Calculated properties

With r²SCAN, we obtain for Mg$_2$LaTaO$_6$ in R$\bar{3}$, rhombohedral an optical transition energy (median) of 8.843 eV. With HSE, we obtain for Zr$_4$O$_2$SbS in P$\bar{6}$m2, hexagonal (on the lattice of Zr4C2SbS) a density of states within about 0.2 eV of the Fermi energy of 0.483 states/eV per atom. With r²SCAN, we obtain for AsInO$_3$ in Pnma, orthorhombic a volume of 13 Å3/atom. Calculations on TaBAsO in P4/nmm, tetragonal (on the lattice of VBAsO) with SCAN yield a density of states within about 0.2 eV of the Fermi energy of 0.630 states/eV per atom. With r2SCAN+D3(BJ), we obtain for MgAuSb in F$\bar{4}$3m, cubic (+2% biaxial strain in the (001) plane, other dimensions held) a density of states within about 0.2 eV of the Fermi energy of 0.144 states/eV per atom. With SCAN, we obtain for LiAg$_2$SbCl$_6$ in R3, rhombohedral a volume of 24 Å3/atom. With GGA-PBEsol, we obtain for YCuNiGe$_2$ in I$\bar{4}$m2, tetragonal an a of 4.011 Å, a c-axis lattice parameter of 9.917 Å, a ρ$_{calc}$ of 7.419 g/cm³ and an average nearest-neighbour interatomic distance of 2.507 Å. With GGA-PBEsol, we obtain for NiCuAl2 in P4/mmm (+2% biaxial strain in the (001) plane, other dimensions held) a density of states within about 0.2 eV of the Fermi energy of 0.246 states/eV per atom, a Fermi velocity averaged over the Fermi surface of 8.944 10⁵ m/s and a strain energy per atom of 8.507 meV per atom.